Lu2 Mo1 O6 (C2/c)
functional: r2SCAN shifted to the HSE06 gap
onset of direct absorption at 1 per μm: 3.78 eV
calculated onset above band gap: 0.59 eV
onset of direct absorption at 10 per μm: 4.28 eV
direct absorption at 589 nm: 0.00 per μm
efficiency of an ideal solar cell 0.5 μm thick by direct absorption: 0.5 %

H2 La2 Se1 Te1 (P-3m1)
functional: r2SCAN + SOC
r2SCAN gap with the coupling: 2.01 eV

V2AuAl (I4/mmm)
functional: r2SCAN meta-GGA
nearest neighbours (Au–Al): 2.64 Å
nearest neighbours (V–V): 2.64 Å

KCu2TaSe4 (Ama2)
functional: r2SCAN meta-GGA
r2SCAN gap without the coupling: 1.84 eV

Ir1 Rh5 (Amm2)
functional: r2SCAN meta-GGA
states at the Fermi level per eV per atom of its element (Rh 4d): 1.47
states at the Fermi level per eV per atom of its element (Ir 5d): 1.30

La5CoIn2 (Pbam)
functional: r2SCAN meta-GGA
largest spin moment within a sphere: 0.44 μB
best other order less best altermagnet: -2.3 meV per magnetic atom

Cu2 Ga3 Sr2 (C2/m)
functional: r2SCAN meta-GGA
electrons per atom (filled shells, Cu 3d): 9.7
band centre from the Fermi level (filled shells, Cu 3d): -3.47 eV
electrons per atom (filled shells, Ga 4s): 1.3
band centre from the Fermi level (filled shells, Ga 4s): -6.39 eV
electrons per atom (filled shells, Ga 4p): 2.7
band centre from the Fermi level (filled shells, Ga 4p): -2.75 eV

Cu3 O16 W4 Zn1 (P1)
functional: HSE06 hybrid DFT
calculated band gap with spin-orbit coupling: 3.38 eV

Cr1 Ga1 Mn1 V1 (F-43m)
functional: r2SCAN meta-GGA
states at the Fermi level per eV per atom of its element (V 3d): 0.12
states at the Fermi level per eV per atom of its element (Cr 3d): 0.20
states at the Fermi level per eV per atom of its element (Mn 3d): 0.21
states at the Fermi level per eV per atom of its element (Ga 4s): 0.007
states at the Fermi level per eV per atom of its element (Ga 4p): 0.021

Al3 N1 Zr3 (Fd-3m)
functional: r2SCAN meta-GGA
electrons per atom (filled shells, Zr 4d): 2.9
band centre from the Fermi level (filled shells, Zr 4d): -2.13 eV
electrons per atom (filled shells, Al 3p): 2.3
band centre from the Fermi level (filled shells, Al 3p): -3.47 eV
electrons per atom (filled shells, N 2p): 4.1
band centre from the Fermi level (filled shells, N 2p): -4.54 eV

Tl2PuTe2O8 (P-1)
functional: r2SCAN+rVV10
volume: 17.7 Å³ per atom

Ag2 Cu1 Te4 V1 (P-42m)
functional: r2SCAN+rVV10 shifted to the HSE06 gap
calculated onset above band gap: 0.44 eV
onset of direct absorption at 10 per μm: 1.67 eV
direct absorption at 589 nm: 41 per μm
efficiency of an ideal solar cell 0.5 μm thick by direct absorption: 21.2 %

Mg2 Si1 Zn3 (R-3m)
functional: r2SCAN meta-GGA
volume: 16.3 Å³ per atom

Cu1 Ni1 Te3 (Cmc2_1)
functional: r2SCAN meta-GGA
field gradient Vzz (Cu): 1.25 ×10²¹ V/m²
field gradient's asymmetry (Cu): 0.62
quadrupole coupling size (Cu): 6.67 MHz
highest NQR line (Cu): 3.54 MHz
field gradient Vzz (Ni): 1.47 ×10²¹ V/m²
field gradient's asymmetry (Ni): 0.45

Fe1 Pt2 Rh1 (I4/mmm)
functional: r2SCAN meta-GGA
nearest neighbours (Fe–Rh): 2.72 Å
nearest neighbours (Pt–Pt): 2.72 Å

diindium tritelluride (In2Te3) (Imm2)
functional: r2SCAN+rVV10
mean Bader charge (In): 0.80 e
mean Bader charge (Te): -0.53 e